First-principles data

According to r²SCAN, S at the Σ19 (331)[1-10] symmetric tilt grain boundary in fcc Cu (most stable site, one solute atom per 1.11 nm²) has a minimum S-Cu distance from the solute of 2.19 Å, a net atomic charge of the S solute (Bader) of -0.82 e and a S solute Voronoi volume of 10.3 Å^3. According to r²SCAN, S at the coincidence interface of Cu(001) with TiN(001) (most stable site, one solute atom per 0.83 nm², matched at 13:9 surface cells, rotated by 33.7°, TiN strained by 1.5% and 1.5%) (remark: an idealized interface, with no sites tried inside the TiN) has a minimum S-Cu distance from the solute of 2.28 Å, a minimum S-Ti distance from the solute of 2.56 Å, a minimum S-N distance from the solute of 3.14 Å, a net atomic charge of the S solute (Bader) of -0.88 e and a S solute Voronoi volume of 13.0 Å^3.